{"compound": "RuAl", "space_group": "Pm-3m, no. 221", "system": "Fe substituting for Al at the (110) antiphase boundary, 1/2[1-11] translation, with the structure then moved off ideal parallel to the fault plane", "method": "DFT-r2SCAN", "nearest-neighbour distance of Fe at the site closest to the fault plane [Å]": 2.54, "shortest interatomic distance to Fe at a site far from the fault [Å]": 2.557, "relaxation volume at a bulk-like site far from the fault plane [Å3]": -1.0}
{"compound": "two-atom system of uncharged Ca and Se in free space", "system": "lowest electronic state found, unrestricted calculation", "method": "scalar-relativistic r2SCAN", "S² expectation value at an internuclear distance of 1.2 Å": 2.00, "S² expectation value at an internuclear distance of 1.3 Å": 0.20, "S² expectation value at an internuclear distance of 1.4 Å": 2.00, "S² expectation value at an internuclear distance of 1.5 Å": 2.00, "S² expectation value at an internuclear distance of 1.6 Å": 0.00, "S² expectation value at an internuclear distance of 1.8 Å": 0.00}
{"compound": "gas-phase dissociative electron attachment e⁻ + WF5(NHMe) → WF5 + NHMe⁻", "method": "ωB97M-V//ωB97X-D3(BJ)", "remark": "not checked against measurements", "0 K thermochemical threshold energy [eV]": 2.74}
{"compound": "surface reaction Zn(C2H5)_ad → Zn_ad + C2H5_ad on Cu(111)", "method": "rev-vdW-DF2", "remark": "this method puts whole depositions too far uphill", "reaction energy E_rxn, non-interacting separate adsorbates [eV]": 0.59}
{"compound": "SiBr2I2(ads) → SiBrI2(ads) + Br(ads) on Si-terminated tetragonal WSi2(112)", "method": "harmonic transition-state theory on rev-vdW-DF2", "remark": "this method missed its lab check on barriers", "log10 of the site-normalized backward rate constant in s⁻¹ at unit coverages, 300 °C": 0.8, "log10 of the probability of reaction per surface impingement from the gas at 300 °C": 0.0}
{"compound": "a-SiC:H (42 at.% H, Si40C44H60)", "system": "reaction Si-H + HCl → Si-Cl + H2 of one molecule with one Si-H bond, single representative site, d(Si–H) = 1.51 Å, attacked Si coordination: 1 H + 3 C, leaving H coordination: 1 Si", "method": "PBE0-D3(BJ) on r2SCAN+rVV10 geometries", "remark": "not checked against measurements; the glass is a bond-switching model", "energy of the unreacted molecule adjacent to the bond vs. the isolated molecule and guest-free glass [eV]": 0.03}
{"compound": "bare Si(111), with adatoms and rest atoms (2×2)", "system": "surface Si atom (bonded to 3 Si, and to Hf of the adsorbate; 0.3 Å above the adsorbate-free surface's top heavy atom) beside reacted HfCl4 (split into Cl3Hf (on Si) and Cl (on Si)), adsorbed at an areal density of 0.65/nm²", "method": "r2SCAN ΔSCF on r2SCAN+rVV10 geometries", "remark": "its lab check passed, but had no case like this; the real surface's full reconstruction is left out; other products may be lower", "Si 2p3/2 core-level binding energy (CLBE, from the surface's pre-adsorption vacuum level, aligned to one measured peak) [eV]": 104.43, "XPS chemical shift of Si 2p3/2 from the substrate component [eV]": 0.35, "initial-state contribution to the Si 2p3/2 core-level shift relative to the substrate peak [eV]": 0.44, "screening component of the substrate-referenced silicon 2p3/2 binding-energy shift [eV]": -0.09}
{"compound": "polar orthorhombic Hf0.5Zr0.5O2 (space group 29) with a cation-site Ce fraction of 12.5%", "system": "(001) film, +2% biaxial strain, Hf14Zr14Ce4O64 SQS cell, single domain, axis 1 = long axis, axis 3 ∥ P (fluorite reference)", "method": "DFT (LDA)", "remark": "not checked against measurements", "piezoelectric constant e33 [C m⁻²]": -2.32, "piezoelectric constant e31 [C m⁻²]": -2.05, "piezoelectric constant e32 [C m⁻²]": -1.64, "piezoelectric constant e15 [C m⁻²]": -0.34, "piezoelectric constant e24 [C m⁻²]": 0.59}
{"compound": "HfF4(100)", "system": "reaction HfBr2* + F* + HBr(g) → HfBr3* + HF(g) at a top Hf atom (originally bonded to 6 F), 1.52 nm² cell", "method": "r2SCAN+rVV10", "remark": "not checked against measurements; a state may be metastable", "ΔE_uptake of the ligand [eV]": 0.66}
{"compound": "wet-chemical oxidation by aqueous HO2⁻ of the Si-Si bond of SiH2-Si on a Si(100)-like edge of a 10-atom Si cage cluster passivated with H", "system": "stepwise oxidation mechanism, 3 additional explicit waters, etchant concentration 1 mol/L", "method": "ωB97M-V/C-PCM//B3LYP-D4", "remark": "this method missed its lab check", "activation free energy at 25 °C (largest rise from the reactants or any earlier minimum) [kJ mol⁻¹]": 39.0, "log₁₀(k_TST/s⁻¹) per bond (25 °C, [etchant] = 1 M)": 6.0}
{"compound": "InGaZnO4", "space_group": "P2/m, no. 10", "system": "niobium-for-gallium substitution (Nb_Ga), ordered rows of gallium and zinc, defect charge +2", "method": "DFT-r2SCAN", "mean QTAIM charge q(Zn) of 4 atoms 3.4 Å from the centre of the defect [e]": 1.34, "q_Bader(In) for one atom 3.7 Å from the defect center [e]": 1.95}
{"compound": "HfZrO4", "space_group": "Pc, no. 7", "system": "copper-for-hafnium substitution (Cu_Hf), polar orthorhombic, layer-by-layer Hf/Zr ordering on (001), defect charge -3", "method": "DFT-r2SCAN", "remark": "such values missed their lab check", "initial-state ΔE_B(O 1s), defective minus perfect crystal, for a single atom 3.1 Å from the defect centre (lower signed value of 2 site types there) [eV]": -1.06, "initial-state O 1s core-level binding energy shift relative to the pristine crystal for an atom 3.1 Å from the defect center (higher value of 2 inequivalent site types at that distance) [eV]": -0.88, "O 1s E_B(defective) − E_B(pristine) in the initial-state picture for an atom 3.3 Å from the defect centre [eV]": -0.31, "O 1s E_B(defective) − E_B(pristine) in the initial-state picture for an atom 3.5 Å from the defect centre [eV]": -0.37}
{"compound": "aqueous Si(OH)3-OSiF3 + H3PO4 reaction (Si–O cleavage, SiO2 cluster model)", "system": "explicit solvation by 3 further H2O, 1 mol dm⁻³ etchant, by an associative mechanism", "method": "B3LYP-D4/C-PCM", "remark": "this method missed its lab check", "ΔG at 25 °C from the lower to the upper of the two points defining the ωB97M-V barrier [kJ mol⁻¹]": 55.5}
{"compound": "Lu-doped wurtzite Ga0.75Sc0.25N with Lu on 8.33% of cation sites", "system": "cell relaxed to zero stress, single Ga32Sc12Lu4N48 SQS, all units switched together via the layered hexagonal phase", "method": "HSE06 on r2SCAN+rVV10 geometries", "calculated E_g (at the transition state) [eV]": 2.62}
{"compound": "reaction Cu(acac)2* → Cu(acac)* + acac* on Al-terminated θ-CuAl2(001)", "system": "acac: acetylacetonate", "method": "harmonic transition-state theory on optB88-vdW//rev-vdW-DF2", "remark": "the same calculation in rev-vdW-DF2 missed its lab check on barriers; the surface itself rearranges; the saddle has no imaginary mode on a rigid slab; it probably has a faster way to split", "log10 of the site-normalized backward rate constant in s⁻¹ at unit coverages, 300 °C": -3.1}
{"compound": "4H-SiC", "system": "complex of a carbon antisite on the silicon site and a germanium-for-silicon substitution (C_Si–Ge_Si), 4H polytype, charge 0, Cs symmetry, local vibrational mode: the 3rd highest of 4, in a phonon gap", "method": "HSE06 at r2SCAN's lattice", "remark": "its lab check passed, but had no case like this", "harmonic vibrational frequency [cm^-1]": 720}
{"compound": "amorphous Si3N4 with surface densities of 4.3 NH2 and 4.3 NH per nm²", "system": "reaction [C5H7O2]* + Ti(NMe2)4 → NMe2* + [C5H7O2]Ti(NMe2)3 (Ti(NMe2)4 = tetrakis(dimethylamido)titanium) at a full inhibitor layer of acetylacetone (enol) (bound by Hacac + NH2* → C5H7O2* + NH3; 3.4 per nm²), less one molecule per cell,, 1.16 nm² supercell, gas pressure 10 Pa", "method": "transition-state theory on r2SCAN+rVV10", "remark": "not checked against measurements; from a constrained structure, not a true saddle; its edge-sharing tetrahedra may be unusually reactive; one patch of a glass that a learned potential made; the slab has a lower form; with estimated vibrations", "log10 of the forward prefactor in s⁻¹ at 250 °C, with the adsorbed state as the initial state": 13.1, "log10(k/s⁻¹) from the adsorbed state at 250 °C": -24.7}
{"compound": "gaseous BMe2(OPh)", "method": "PBE0-D3(BJ)", "total dipole moment [D]": 0.94, "highest occupied molecular orbital eigenvalue, ε_HOMO [eV]": -6.94, "calculated frontier orbital energy gap [eV]": 6.52, "zero point energy [kJ mol⁻¹]": 454.5, "entropy at 298 K and standard pressure [J/(mol K)]": 420, "calculated harmonic wavenumber of the strongest IR absorption band [cm^-1]": 1363}
{"compound": "ZrBr2", "space_group": "R-3", "method": "rev-vdW-DF2", "remark": "has imaginary modes; open d shells are described poorly without a U; only collinear orders in a small cell were searched", "total magnetization per formula unit [μB]": 0.33, "site magnetic moment (max.) [μB]": 0.30}
{"compound": "the aqueous oxidation of the Ge-H bond of Ge(GeH3)(OH)2-H (a cluster model of germanium) by H2O2", "system": "3 further explicit waters, etchant at 1 mol/L, one-step oxidation", "method": "ωB97M-V/SMD//B3LYP-D4", "remark": "this method missed its lab check; B3LYP-D4 and ωB97M-V disagree, so the saddle may be misplaced; probably too high, as this functional overestimates saddles with a long O-O bond; ωB97M-V's barriers for Ge and SiGe are far above those from measured etch rates", "activation free energy at 25 °C (largest rise from the reactants or any earlier minimum) [kJ mol⁻¹]": 161.9, "log₁₀(k_TST/s⁻¹) per bond (25 °C, [etchant] = 1 M)": -15.6, "Eyring log(k_2/M⁻¹ s⁻¹) per bond at 25 °C and infinite dilution": -15.6}
{"compound": "amorphous-phase HfSiO4", "system": "reaction Hf-O + HCl → Hf-Cl + H-O of one molecule with one Hf-O bond, one representative bond of length 2.16 Å between the attacked Hf (bound to 7 O) and the departing O (bound to 1 Si and 2 Hf, at 91° and 137° to the bond)", "method": "r2SCAN+rVV10", "remark": "this method missed its lab check on reaction energies; a learned potential made the glass; the search is unsure in glasses with a metal; the attacked bond doesn't fully break", "ΔG_r (T = 25 °C, p_i = 1 bar for every gas) [eV]": 0.91, "ΔG_r (T = 400 °C, p_i = 1 bar for every gas) [eV]": 1.50, "ΔG_r (T = 900 °C, p_i = 1 bar for every gas) [eV]": 2.26}
{"compound": "Sc-doped m-Hf0.75Zr0.25O2 (P21/c), 6.25 cat% Sc, with 1.56% compensating O vacancies", "system": "fully relaxed, single Hf23Zr7Sc2O63 SQS", "method": "DFT-HSE06", "tr(ε^S)/3 (static, relative)": 17.3, "lowest principal static κ at fixed strain": 14.8, "intermediate principal value of the clamped static dielectric tensor": 17.8, "highest principal static relative permittivity at constant strain": 19.2}
{"compound": "reaction Ti(N(CH3)2)3Cp(g) + 2 Al(CH3)2Cl(g) + 15/2 H2(g) → TiAl(s) + Al(CH3)Cl2(g) + 3 HCN(g) + 11 CH4(g)", "method": "ωB97M(2) with measured sublimation enthalpies and rev-vdW-DF2's formation energy of the solid", "remark": "the same calculation in ωB97M-V missed its lab check", "ΔH_rxn(298 K) [eV]": -3.21}
{"compound": "CHCH2CCCH/Rh(211)", "method": "rev-vdW-DF2", "remark": "this method missed its lab check", "formation energy (reference species: CH4(g), H2(g)) [eV]": 4.72}